DFT results

| crystal | space group | theory | ħω_p (intraband, unscreened) [eV] | lowest principal unscreened plasma frequency [eV] | lowest-energy plasmon [eV] | localized surface plasmon resonance quality factor −ε1/ε2 at 633 nm | solar-weighted absorptance of an optically thick sample [%] | visible transmittance T_vis at a film thickness of 10 nm [%] |
|---|---|---|---|---|---|---|---|---|
| YPd5P2 | Immm | r²SCAN | 3.39 | 3.03 | 14.76 | 0.22 | 45 | 36 |